Formula, Space group, Case, Method, Remark, Result
amorphous HfO2 with 6.7 OH per nm², -, "surface Hf atom (bonded to 6 O, and to N of the adsorbate; 3.2 Å below the adsorbate-free surface's top heavy atom) beside intact adsorbed SiMe2(NMe2)2, coverage 0.84 per nm²", PBEsol ΔSCF on r²SCAN+rVV10 geometries, "its lab check passed, but had no case like this; one small patch, and a learned potential made the glass; its calibration, in a metal, may not carry over; less sure for a transition metal in a compound", binding energy Eb of the hafnium 4f7/2 level with respect to the vacuum level of the surface without adsorbates (calibrated to one measured line) 20.42 eV
a shorted capacitor of wurtzite AlN (0001) between Ru(0001) electrodes, -, "8 cation planes thick, hcp Ru strained to fit the film, abrupt single-domain model", RPBE on r²SCAN+rVV10 geometries, the same calculation in r2SCAN+rVV10 missed its lab check; sensitive to the k-mesh; includes any change in the interface's bonding, change in the interfacial barrier EC − EF on ferroelectric switching (P away from minus toward the electrode) -0.18 eV
4H-silicon carbide, -, "antisite silicon on the carbon sublattice next to the carbon vacancy, 4H polytype, charge +1, spin 1/2, on the quasi-cubic site of C and the quasi-cubic site of C, about C1 symmetry, nucleus: C with 4 Si at 1.84 to 1.91 Å, 1.84 Å from the atom with the most spin", r²SCAN on HSE06 geometries, in a test radical the isotropic part was over 25% off the all-electron value, A_iso(¹³C) 19.3 MHz; b(¹³C) (where A∥ = a + 2b) 3.59 MHz
V_O + N near the interface of a-SiO2 on a-InGaZnO4, -, "a-InGaZnO4 side of interface 1, d = 1.3 Å", r2SCAN meta-GGA, one site in one model; the glass itself may hold the carrier; the passivant doesn't stay bonded at the defect; includes a wider rearrangement of the stack; an unsure charge correction; the same calculation in HSE06 missed its lab check, thermodynamic charge-state transition energy (+4/+3) measured from the valence band top of amorphous InGaZnO4 0.71 eV
amorphous In-Ga-Zn-O (In:Ga:Zn = 1:3:2), -, "Ga atom (bonded to 4 O at 1.81 to 1.88 Å), undefected host, quenched structure no. 5", r²SCAN with semicore states, such values missed their lab check; a learned potential made the glass, ⁷¹Ga quadrupolar coupling constant C_Q -20.4 MHz
α-arsenic telluride, -, "ruthenium-for-arsenic substitution, 4i Wyckoff site, 6 Te neighbours, mean distance 2.87 Å", HSE06 hybrid DFT, this method missed its lab check on levels, "ZPL (e⁻ capture at q = 0) 0.47 eV; dFC (electron capture, initial charge state 0) 0.08 eV; peak photon energy emitted if electron capture by the 0 charge state is radiative 0.39 eV; luminescence band width at 300 K for capture of an electron by the defect with charge 0 0.15 eV"
AlTi2C, #194, "vacancy-mediated migration of silver, Al-site substitutional–vacancy pair, vacancy also on the Al site", HSE06 on r²SCAN geometries, not checked against measurements; a hybrid on so coarse a k-mesh is unreliable in a metal; activation energies built on it missed their lab check, "in-plane migration barrier, (001) plane 0.91 eV"
boundary of a (21-34) twin in WC (structure type WC), -, -, RPBE, not checked against measurements, σGB (grain boundary energy) 3.794 J m⁻²
reaction NiCp(NO)(g) + 2 SiH4(g) → NiSi2(s) + CpH(g) + H2(g) + NH3(g) + H2O(g), -, -, RPBE//rev-vdW-DF2, "this method missed its lab check, putting depositions too far uphill", ΔE_rxn (electronic) -4.05 eV; Gibbs free energy of reaction at 200 °C and 1 bar partial pressure of each gas -4.21 eV; Gibbs free energy of reaction at 300 °C and 1 bar partial pressure of each gas -4.32 eV; Gibbs free energy of reaction at 400 °C and 1 bar partial pressure of each gas -4.44 eV
F_O in amorphous In-Zn oxide (In:Zn = 1:3), -, "O site originally coordinated by three Zn (1.93, 1.96, 2.19 Å) and one In (2.17 Å)", HSE06 hybrid DFT, a learned potential made the glass; not checked against measurements; one site in one model, "energy of the oxygen vacancy filling reaction with half a molecule of F2 (defect charge 0 unfilled and +1 filled, Fermi level at the conduction band minimum, negative if favoured) -5.00 eV; energy of the oxygen vacancy filling reaction with half a molecule of F2 (defect charge +2 unfilled and +1 filled, Fermi level at the conduction band minimum, negative if favoured) -4.28 eV"
V_Si defect in the near-interface region of SiO2-on-Si0.75Ge0.25(110) with Si0.75Ge0.25 pseudomorphically strained to Si, -, "4.5 Å from interface 2 on the Si0.75Ge0.25 side, at a site with 1 Ge and 3 Si nearest neighbours", HISS, one site in one model; a broken-symmetry spin state; the same calculation in HSE06 missed its lab check, 0/-1 CTL relative to the Si0.75Ge0.25 VBM 0.76 eV
*SiHCH3 → *CH3 + *SiH on the Si-terminated (112) facet of tetragonal-phase MoSi2, -, -, rev-vdW-DF2, -, "TS C···Si distance (bond cleavage) 2.12 Å; absolute value of the transition-state imaginary frequency, frozen slab 182 cm^-1; Bader charge on the adsorbate in the transition state (net) -0.19 e; ZPE correction to the forward barrier -0.05 eV"
"amorphous Si3N4, surface groups: 4.3 NH2/nm² + 4.3 NH/nm²", -, "reaction [C5H7O2]* + Mo(NtBu)2(NMe2)2 → NMe2* + [C5H7O2]Mo(NtBu)2(NMe2) (Mo(NtBu)2(NMe2)2 = bis(tert-butylimido)bis(dimethylamido)molybdenum) at a full inhibitor layer of acetylacetone (enol) (bound by Hacac + NH2* → C5H7O2* + NH3; 3.4 per nm²), cell footprint 1.16 nm², gas pressure set to 10 Pa", transition-state theory on HSE06-D3(BJ)//r²SCAN+rVV10, "not checked against measurements; crowded by its periodic images; from a constrained structure, not a true saddle; its edge-sharing tetrahedra may be unusually reactive; one patch of a glass that a learned potential made; the final products' energy is unknown; the slab has a lower form; with estimated vibrations", "log10 of the net rate per site in s⁻¹ at 150 °C, ignoring competing reactions -66.0; log10 of the net rate per site in s⁻¹ at 250 °C, ignoring competing reactions -54.4; log10 of the net rate per site in s⁻¹ at 350 °C, ignoring competing reactions -46.4"
substitutional Rh on the Ta site in amorphous TaB2, -, "sample mean, one value per site", r2SCAN meta-GGA, not checked against measurements; a learned potential made the glass; sites were chosen for an easy hop of the host's atom, ΔE‡ for the hop into a neighboring Ta vacancy 0.60 eV
extra H atom at an interstitial site near the amorphous ZrO2/amorphous Al2O3 interface, -, "depth of 0.6 Å in amorphous Al2O3 from interface 1, 1 O neighbor(s) in charge state +1, 2 Zr neighbor(s) in charge state -1, EF = E_VBM of a-ZrO2, referenced to molecular H2", r2SCAN meta-GGA, one site in one model; not checked against measurements, "formation energy, charge state +1 -2.10 eV; formation energy, charge state 0 2.36 eV; formation energy, charge state -1 3.83 eV"
gas-phase dissociative ionization e⁻ + SiBr(OMe)3 → Si(OMe)3⁺ + Br + 2 e⁻, -, -, B2GP-PLYP-D3(BJ)//ωB97X-D3(BJ), not checked against measurements, minimum energy thermochemically required for the reaction at 0 K 10.36 eV